With MACE-MPA-0 (machine-learned potential), we obtain for a Cu-on-Fe substitution (Cu_Fe) in CaRuFeSi2 (I-4m2, no. 119) (1 in 5) a ΔE_sub of 0.17 eV. Calculations on a Nb-on-Zr substitution (Nb_Zr) in Sc3ZrSn2N2 (P3m1, no. 156) (1 in 4) with MACE-MPA-0 (machine-learned potential) yield a ΔE_sub of 0.85 eV. With GGA-PBEsol, we obtain for Nb substituting for Ta in Ta2Pd3 (I4/mmm) (1 in 10) a ΔE_sub of -0.01 eV. With MACE-MPA-0 (machine-learned potential), we obtain for a Br-on-Se substitution (Br_Se) in chalcopyrite CuInSe2 (1 in 16) a ΔE_sub of 0.33 eV. With HSE, we obtain for a Zn-on-Fe substitution (Zn_Fe) in ZrFeCo4 (F-43m, no. 216) (1 in 4) (remark: doubtful: it includes the strain energy of another functional's geometry) a ΔE_sub of -0.20 eV. With GGA-PBEsol, we obtain for a Ga-on-Pt substitution (Ga_Pt) (next to 4 Au and 8 Pt) in Pt6AuIn (P4/mmm, no. 123) (1 in 24) a ΔE_sub of -1.02 eV. Calculations on a Se-on-I substitution (Se_I) (2-fold site) in PtPbBi6I12 (R-3, no. 148) (1 in 24) with PET-OMAD-S+D3(BJ) (machine-learned potential) yield a ΔE_sub of 0.70 eV. With r²SCAN, we obtain for In substituting for Sn in La4SnSb2 (I-42d) (1 in 4) a ΔE_sub of 0.87 eV. With GGA-PBEsol, we obtain for an In-on-Zn substitution (In_Zn) (next to 2 Cu and 10 Zn) in CuZn8 (I4/mmm, no. 139) (1 in 24) a ΔE_sub of 0.67 eV. Calculations on an In-on-Zn substitution (In_Zn) in BaPtZn (P63/mmc, no. 194) (1 in 12) with MS-B86bl (remark: doubtful: it includes the strain energy of another functional's geometry) yield a ΔE_sub of 0.12 eV. Calculations on a Te-on-As substitution (Te_As) (site 2 of 4) in Al5As4Sb (Cm, no. 8) (1 in 20) with GGA-PBEsol (remark: doubtful) yield a ΔE_sub of 0.90 eV. Calculations on Ta substituting for Ti (site 2 of 2) in Sr2Ti3O8 (C2/m) (1 in 6) with PET-OMat-S+D3(BJ) (machine-learned potential) yield a ΔE_sub of 0.82 eV.